DFT results

## the reaction cyclo[CH(O)CHCHCHCHCH]* → C6H6* + O* on W(110)
RPBE//rev-vdW-DF2 results
activation energy from the adsorbed reactant: 0.23 eV

## hexagonal La2O3 (P-3m1), pair made of a substitutional Si impurity at the La site and a substitutional Zr impurity at the La site (SiLa–ZrLa), net charge +2 e
r²SCAN results
Bader charge of one O atom 3.8 Å from the defect center: -1.39 e
Bader charge of one La atom 4.9 Å from the defect center: 2.09 e
Bader charge of one O atom 5.0 Å from the defect center: -1.35 e
Bader charge of one La atom 5.1 Å from the defect center: 2.10 e
Bader charge of one O atom 5.3 Å from the defect center: -1.39 e

## hydrogenated amorphous silicon carbide (SiC:H) with 42% H (modelled as Si40C44H60), reaction Si-CH3 + CH3OH → Si-OCH3 + CH4 of one molecule with one Si-CH3 bond, at one 1.87 Å bond picked for a low transition state, with the attacked Si bonded to 1 H and 3 C, and the leaving C to 3 H and 1 Si at angles of 107°, 112° and 114° to the bond
PBE0-D3(BJ) on r²SCAN+rVV10 geometries results
remark: barely checked against measurements; the glass is a bond-switching model; probably about 0.2 eV too low, to judge by coupled cluster on molecules
ΔE‡ (relative to the separated gas molecule and glass): 1.74 eV
transition-state energy above the molecule's lowest state beside the bond: 1.86 eV

## a-InGaZnO (In:Ga:Zn = 1:2:1), O atom (bonded to 1 In and 3 Zn; 2.29 Å from the defect) at an O vacancy holding two H (charge +2; as one H on metal and a hydroxyl; the missing O was bonded to 2 Ga and 1 Zn; nearest metals Ga at 1.6 Å, Zn at 2.7 Å, Ga at 2.8 Å, Ga at 2.8 Å and Ga at 3.1 Å)
r²SCAN results
remark: such values missed their lab check; a learned potential made the glass
¹⁷O quadrupole coupling constant (C_Q): -2.67 MHz
asymmetry parameter η of the electric field gradient tensor: 0.37

## amorphous In-Ga oxide (In:Ga = 1:5), O atom (bonded to 3 Ga; 3.12 Å from the defect) at interstitial H (charge -1; as H on metal; nearest metals Ga at 1.7 Å, Ga at 1.8 Å, Ga at 2.7 Å, Ga at 3.2 Å and Ga at 3.2 Å)
r²SCAN results
remark: not checked against measurements; a learned potential made the glass; usually not the lowest form at this charge; without the cell's charged background, about 0.2 eV higher per unit of positive charge; with the core hole its sign may differ
initial-state O 1s core-level shift (CLS) from the mean O binding energy in the defect-free film: -0.15 eV
initial-state O 1s core-level binding energy shift relative to the same atom in the defect-free structure: 0.07 eV

## AlAs (F-43m), [210] tensile deformation with full transverse and shear relaxation
r²SCAN results
[001] lateral strain at a longitudinal tensile strain of 1%: -0.4 %
[001] lateral strain at a longitudinal tensile strain of 2.5%: -1.0 %
[001] lateral strain at a longitudinal tensile strain of 5%: -2.0 %
[001] lateral strain at a longitudinal tensile strain of 7.5%: -3.2 %
[001] lateral strain at a longitudinal tensile strain of 10%: -4.3 %
[001] lateral strain at a longitudinal tensile strain of 12.5%: -5.6 %

## gas-phase reaction of SiHCl3 and Si(CH3)3(N(CH3)2) yielding SiCl3N(CH3)2 and SiH(CH3)3
ωB97X-D3(BJ) results
activation entropy ΔS‡ at 298 K and 1 bar for the singlet pathway from isolated reactants: -209.3 J/(mol K)
ΔZPE‡ (singlet, relative to separated reactants): 10.4 kJ/mol

## hydroxylated bixbyite In2O3(111), with 3.4 bridging OH per nm², reaction O-GaEt2* + H2O → O-GaEt(OH)* + C2H6 (co-reactant's ligand exchange; following O-H* + GaEt3 → O-GaEt2* + C2H6; the grafted Ga is bonded to one O and one OH of the surface), 1.78 nm² cell
HSE06-D3(BJ)//r²SCAN+rVV10 results
remark: r2SCAN+rVV10 missed its lab check on barriers; a higher saddle may lie on the way; the barrier may be largely the molecule's release from another site
activation barrier from the adsorbed state: 1.36 eV
ΔE_TS with reactants at infinite separation as reference: 0.32 eV
reverse barrier height with respect to the products in their adsorbed state: 1.35 eV

## monoclinic ZrO2 (P21/c), Si on Zr's site next to a vacancy of O, charge +2, at a 4-fold site of O and a 3-fold site of O, C1 symmetry, local vibrational mode: the highest of 2, mainly a stretch of O-Si
r²SCAN results
remark: may lie within the host's longitudinal optical band
mode kinetic energy fraction on O at 1.66 Å from the defect's Si: 0.50
fraction of the mode's kinetic energy localized on the defect's Si atom: 0.20
mode kinetic energy fraction on O at 1.67 Å from the defect's Si: 0.16

## amorphous In-Zn-O with In:Zn = 1:2, O atom (bonded to 3 In and 1 Zn; 3.34 Å from the defect) at interstitial H (charge -1; as a hydroxyl; nearest metals Zn at 2.4 Å, Zn at 2.4 Å, In at 2.6 Å, In at 2.7 Å and Zn at 2.7 Å)
HSE06 on r²SCAN geometries results
remark: such values missed their lab check; a learned potential made the glass; it may ionize in a larger cell; metals trap two of the electrons, and in HSE06 such forms are almost never as stable as charge +1; includes a lasting rearrangement of the glass
¹⁷O quadrupole coupling constant (C_Q): 2.37 MHz

## amorphous Ga-Zn-O with Ga:Zn = 1:1, O atom (bonded to 1 Ga and 2 Zn; 3.22 Å from the defect) at an O vacancy (charge +2; the missing O was bonded to 2 Ga and 1 Zn; nearest metals Zn at 1.5 Å, Ga at 2.1 Å, Ga at 2.9 Å, Zn at 3.1 Å and Ga at 3.3 Å)
r²SCAN results
remark: such values missed their lab check; a learned potential made the glass; includes a lasting rearrangement of the glass
¹⁷O quadrupole coupling constant (C_Q): 4.87 MHz
asymmetry parameter η of the electric field gradient tensor: 0.60

## hydroxylated monoclinic HfO2(-111), with 2.3 terminal OH and 2.3 bridging OH per nm², band of the Hf-O stretch of O bonded to Hf and Si (mixed with the skeletal bend at Si bonded to two C, N and O; one mode per cell) at the reacting site after the step O-H* + SiMe2(NMe2)2 → O-SiMe2(NMe2)* + HNMe2, 1.3 nm² cell
r²SCAN+rVV10 results
remark: not checked against measurements; the product may have lower forms; less sure, as it couples to atoms that were held
integrated IR absorption intensity per cell, polarised along the surface normal: 30 km/mol